Calculated properties

[ωB97M-V/SMD//B3LYP-D4 with no outer waters] monoanion [TaOF2(OH)2(H2O)]⁻ in water solution, distorted octahedral, singlet: lowest Ta–F Wiberg bond index = 0.56, highest Wiberg bond index (WBI) between Ta and F = 0.57, Ta–oxo bond order (Wiberg) = 1.67, lowest Ta–OH Wiberg bond index = 0.74, largest Ta–hydroxide Wiberg bond order = 0.76, Ta–OH₂ bond order (Wiberg) = 0.19